Computed values

Compound, Symmetry, Case, Theory, "Distance between the slab's top and bottom atomic planes, not counting H [Å]", Minimum pair distance r_min (H atoms omitted) [Å]
ordered Si₀.₅Ge₀.₅(100) surface, "Iba2, orthorhombic", "13.5 Å film, hydrogen-capped", GGA-PBEsol, 11.35, 2.368
ordered Si₀.₅Sn₀.₅(101̄1) surface, "R3̄m, rhombohedral", "3.6 Å film, hydrogen-capped", GGA-PBEsol, 2.268, 2.420
Ge-III(001) surface, -, "7.1 Å film, hydrogen-capped", GGA-PBE, 5.692, 2.443
cubic diamond (C), -, "(111) face, 6.2 Å film, hydrogen-capped", GGA-PBE, 4.599, 1.538
hexagonal diamond Si(0001) surface, "P6₃/mmc, hexagonal", "9.5 Å film, hydrogen-capped", GGA-PBEsol, 7.062, 2.340
wurtzite SiC(101̄0) surface, -, "13.4 Å film, hydrogen-capped", GGA-PBE, 11.58, 1.885
α-Sn(110) surface, -, "9.2 Å film, hydrogen-capped", GGA-PBEsol, 6.811, 2.799
ordered Sn₀.₂₅Ge₀.₇₅(112̄0) surface, "R3m, rhombohedral", "8.3 Å film, hydrogen-capped", r²SCAN, 6.436, 2.443
SnGe, R-3m, "(0001) surface, 7.2 Å film, hydrogen-capped", GGA-PBE, 4.170, 2.479
GeSi₂(100) surface, "C2/m, monoclinic", "5.9 Å film, hydrogen-capped", GGA-PBE, 3.842, 2.358
wurtzite SnC(112̄0) surface, "P6₃mc, hexagonal", "3.5 Å film, hydrogen-capped", LDA, 1.781, 2.142
ordered Si₀.₂₅Ge₀.₇₅(112̄0) surface, "R3m, rhombohedral", "8.0 Å film, hydrogen-capped", GGA-PBE, 6.027, 2.411
SnSi₂Ge₃(100) surface, "I4̄m2, tetragonal", "6.1 Å film, hydrogen-capped", GGA-PBEsol, 4.141, 2.384
SnGe₄Si(100) surface, "Imm2, orthorhombic", "8.2 Å film, hydrogen-capped", GGA-PBEsol, 6.242, 2.392
ordered Sn₀.₂₅Si₀.₂₅Ge₀.₅(112̄0) surface, "R3m, rhombohedral", "4.1 Å film, hydrogen-capped", GGA-PBEsol, 2.134, 2.382
ordered Ge₀.₂₅Si₀.₇₅(112̄0) surface, "P3m1, trigonal", "5.8 Å film, hydrogen-capped", GGA-PBEsol, 3.866, 2.342